formula  space group  system  theory  remark  result
Mn6Ga2CN  P4/mmm  -2.25% uniaxial strain along [001]  rSCAN  -  net magnetization 1.68 μ_B/atom
C3 Si2 Ti1  P3m1  +1% uniaxial strain parallel to [0001]  PET-OMat-S (machine-learned potential)  -  mean atomic volume 11.5 Å^3/atom
F1 Fe1 O1  Pmn2_1  ε_biax = -1.2% in the (001) plane  LDA  -  calculated band-gap energy 0.85 eV
ordered PbZr0.5Ti0.5O3  R3m  +1.6% biaxial strain parallel to (0001), zero out-of-plane strain  LDA  doubtful  m_e* 1.45 m₀
Se1 Sn1 Te1 Zn1  R3m  -  LDA  -  average DOS within approximately ±0.2 eV of the Fermi level 0.220 states/eV per atom; mean Fermi velocity ⟨v_F⟩ 6.370 10⁵ m/s
magnesium chromium sulfide MgCr4S8  R3m  -  GGA-PBE  doubtful: the average over energy may be far from the value at the Fermi level itself, and can even change the other way  average DOS within approximately ±0.4 eV of the Fermi level 0.380 states/eV per atom
Sb2STe2  -  sheet  PBE0@PBE  -  calculated band-gap energy 2.05 eV
ordered PdSn0.5Si0.5  Pmn2_1  -  PET-MAD-S 1.6 (machine-learned potential)  -  lowest optical-branch frequency at the BZ center (negative for an imaginary mode) 81.26 cm⁻¹
ordered Hf0.5Zr0.5O2  P2_1  -  r²SCAN  -  calculated band-gap energy 4.59 eV
Ge2V2Te5  P-3m1  -1.5% biaxial strain in the (0001) plane  rVV10  -  length of lattice vector a 4.062 Å; c-axis length 16.84 Å; D_calc 6.109 g cm⁻³; ⟨d_NN⟩ 2.856 Å; minimum first-shell coordination distance d_min of Ge 2.973 Å; longest Ge–neighbour distance in the first coordination sphere 3.009 Å
lead mercury selenide Pb4HgSe5  I4/mmm  -  GFN1-xTB (tight binding)  -  polycrystalline shear modulus in the Voigt-Reuss-Hill approximation 40.37 GPa; isotropic Young's modulus in the Voigt–Reuss–Hill (VRH) scheme 105.0 GPa; stiffness matrix element C11 144.3 GPa; stiffness matrix element C12 108.2 GPa; stiffness matrix element C13 11.02 GPa; stiffness matrix element C33 240.6 GPa
yttrium aluminum oxide YAlO3  R-3c  -  SevenNet-0 (machine-learned potential)  -  E − E(Imma) 3.57 meV/atom
zirconium selenide ZrSe2  -  freestanding sheet, keeping the PtSe2 lattice  GGA-PBEsol  -  IP 5.42 eV
ordered Mg0.5Zn0.5HfO3  R3  -  MACE-MPA-0+D3(BJ) (machine-learned potential)  -  lowest optical-branch frequency at the BZ center (negative for an imaginary mode) 114.8 cm⁻¹
ordered CdS0.125Se0.375Te0.5  C2/m  -  PET-MAD-S 1.6 (machine-learned potential)  -  B_0 58 GPa
Nb3AsP2  Cm  +1.5% biaxial strain in the (001) plane  GGA-PBE  -  length of lattice vector a 12.20 Å; unit cell dimension b 3.450 Å; c-axis length 10.01 Å; D_calc 6.836 g cm⁻³; ⟨d_NN⟩ 2.561 Å; minimum first-shell coordination distance d_min of P 2.524 Å